Calculated properties

tetragonal MnNiRuZn [No. 99]
functional: r2SCAN with spin–orbit coupling
magnetic anisotropy constant: 3.48 MJ/m³
magnetic anisotropy energy: 0.55 meV per magnetic atom
magnetic anisotropy field: 11 T
magnetic hardness parameter: 2.65
bound on the energy product: 124 kJ/m³
spin magnetisation: 0.79 T